DFT results

We ran r2SCAN on an O atom (bonded to 2 In and 1 Zn; 2.64 Å from the defect) at interstitial H (charge -1; as H on metal; nearest metals In at 1.9 Å, In at 2.1 Å, In at 2.8 Å, In at 2.8 Å and Zn at 2.9 Å) in a-InGaZnO₄ at a low density of 4.75 g/cm³ (remark: not checked against measurements; a learned potential made the glass; the structure isn't a minimum in HSE06; usually not the lowest form at this charge; without the cell's charged background, about 0.2 eV higher per unit of positive charge; with the core hole its sign may differ) and found that its initial-state O 1s binding energy relative to the average for oxygen in the defect-free film is -0.48 eV and its ΔE_B(O 1s, initial state) with respect to the same site in the defect-free cell is -0.50 eV.
When an O atom (bonded to 1 Ga and 2 Zn; 3.68 Å from the defect) at an O vacancy holding one H (charge -1; as H on metal; the missing O was bonded to 4 Zn; nearest metals Zn at 1.1 Å, Zn at 1.6 Å, Zn at 2.2 Å, Zn at 3.2 Å and Zn at 3.3 Å) in amorphous indium gallium zinc oxide with an atomic ratio of In:Ga:Zn = 1:1:4 is calculated with r2SCAN (remark: not checked against measurements; a learned potential made the glass; metals trap two of the electrons, and in HSE06 such forms are almost never as stable as charge +1; includes a lasting rearrangement of the glass; without the cell's charged background, about 0.2 eV higher per unit of positive charge; with the core hole its sign may differ), the initial-state O 1s binding energy relative to the average for oxygen in the defect-free film is 0.39 eV and the ΔE_B(O 1s, initial state) with respect to the same site in the defect-free cell is 0.12 eV.
When an O atom (bonded to 3 In; 1.81 Å from the defect) at interstitial H (charge -1; as a hydroxyl; nearest metals In at 2.6 Å, In at 2.7 Å, In at 3.0 Å, In at 3.2 Å and In at 3.2 Å) in amorphous In₂O₃ is calculated with r2SCAN (remark: not checked against measurements; a learned potential made the glass; it may ionize in a larger cell; metals trap two of the electrons, and in HSE06 such forms are almost never as stable as charge +1; includes a lasting rearrangement of the glass; without the cell's charged background, about 0.2 eV higher per unit of positive charge; with the core hole its sign may differ), the initial-state O 1s binding energy relative to the average for oxygen in the defect-free film is 0.07 eV and the ΔE_B(O 1s, initial state) with respect to the same site in the defect-free cell is 0.47 eV.
When an O atom (bonded to 4 In; 2.82 Å from the defect) at an O vacancy (charge +2; the missing O was bonded to 2 In and 1 Zn; nearest metals Zn at 2.1 Å, In at 2.4 Å, In at 2.4 Å, Zn at 3.0 Å and In at 3.3 Å) in amorphous In-Ga-Zn oxide (In:Ga:Zn = 5:1:6) is calculated with r2SCAN (remark: not checked against measurements; a learned potential made the glass; includes a lasting rearrangement of the glass; without the cell's charged background, about 0.2 eV higher per unit of positive charge; with the core hole its sign may differ), the initial-state O 1s binding energy relative to the average for oxygen in the defect-free film is 0.46 eV and the ΔE_B(O 1s, initial state) with respect to the same site in the defect-free cell is -0.07 eV.
We ran r2SCAN on an O atom (of a hydroxyl; neighbours In at 2.20 Å (which has 5 O), In at 2.27 Å (6 O), In at 2.42 Å (6 O); H at 0.970 Å; 0.97 Å from the defect) at interstitial H (charge +1; as a hydroxyl; nearest metals In at 2.6 Å, In at 2.7 Å, In at 2.7 Å, Zn at 2.8 Å and Ga at 3.2 Å) in amorphous indium gallium zinc oxide with an atomic ratio of In:Ga:Zn = 2:1:1 (remark: not checked against measurements; a learned potential made the glass; without the cell's charged background, about 0.2 eV higher per unit of positive charge; with the core hole its sign may differ) and found that its initial-state O 1s binding energy relative to the average for oxygen in the defect-free film is 1.48 eV and its ΔE_B(O 1s, initial state) with respect to the same site in the defect-free cell is 1.83 eV.
We ran r2SCAN on an O atom (bonded to 2 In and 1 Ga; 3.23 Å from the defect) at an O vacancy holding one H (charge +1; as H on metal; the missing O was bonded to 2 In and 1 Ga; nearest metals Ga at 1.7 Å, In at 2.2 Å, In at 2.3 Å, Zn at 2.7 Å and Zn at 3.5 Å) in amorphous In-Ga-Zn oxide (In:Ga:Zn = 4:2:3) (remark: not checked against measurements; a learned potential made the glass; without the cell's charged background, about 0.2 eV higher per unit of positive charge; with the core hole its sign may differ) and found that its initial-state O 1s binding energy relative to the average for oxygen in the defect-free film is -0.06 eV and its ΔE_B(O 1s, initial state) with respect to the same site in the defect-free cell is 0.29 eV.
We ran r2SCAN on an O atom (neighbours Zn at 1.98 Å (which has 4 O), Zn at 2.00 Å (4 O), Zn at 2.06 Å (4 O), Zn at 2.09 Å (4 O)) in amorphous ternary oxide containing indium and zinc in a mole ratio of 1 to 3 (quenched sample no. 1, free of defects) (remark: not checked against measurements; a learned potential made the glass) and found that its initial-state O 1s binding energy relative to the average for oxygen in the defect-free film is 0.02 eV.
We ran r2SCAN on an O atom (bonded to 1 In and 3 Zn; 2.82 Å from the defect) at interstitial H (charge -1; as a hydroxyl; nearest metals Ga at 2.4 Å, Zn at 2.6 Å, In at 2.9 Å, Zn at 3.0 Å and Zn at 3.0 Å) in amorphous In-Ga-Zn oxide (In:Ga:Zn = 1:3:2) (remark: not checked against measurements; a learned potential made the glass; metals trap two of the electrons, and in HSE06 such forms are almost never as stable as charge +1; includes a lasting rearrangement of the glass; without the cell's charged background, about 0.2 eV higher per unit of positive charge; with the core hole its sign may differ) and found that its initial-state O 1s binding energy relative to the average for oxygen in the defect-free film is -0.32 eV and its ΔE_B(O 1s, initial state) with respect to the same site in the defect-free cell is -0.36 eV.
We ran r2SCAN on an O atom (bonded to 2 In, 1 Ga and 1 Zn; 2.76 Å from the defect) at an O vacancy (charge +2; the missing O was bonded to 2 In and 2 Zn; nearest metals Zn at 2.2 Å, In at 2.4 Å, In at 2.5 Å, Zn at 2.7 Å and Ga at 3.4 Å) in amorphous indium gallium zinc oxide with an atomic ratio of In:Ga:Zn = 3:1:1 (remark: not checked against measurements; a learned potential made the glass; without the cell's charged background, about 0.2 eV higher per unit of positive charge; with the core hole its sign may differ) and found that its initial-state O 1s binding energy relative to the average for oxygen in the defect-free film is 0.75 eV and its ΔE_B(O 1s, initial state) with respect to the same site in the defect-free cell is 0.32 eV.
We ran r2SCAN on an O atom (bonded to 2 Ga and 1 Zn; 3.51 Å from the defect) at interstitial H (charge -1; as H on metal; nearest metals Zn at 1.8 Å, In at 1.9 Å, Zn at 2.9 Å, Ga at 3.0 Å and Zn at 3.2 Å) in amorphous indium gallium zinc oxide with an atomic ratio of In:Ga:Zn = 1:1:2 (remark: not checked against measurements; a learned potential made the glass; usually not the lowest form at this charge; without the cell's charged background, about 0.2 eV higher per unit of positive charge; with the core hole its sign may differ) and found that its initial-state O 1s binding energy relative to the average for oxygen in the defect-free film is 0.25 eV and its ΔE_B(O 1s, initial state) with respect to the same site in the defect-free cell is -0.23 eV.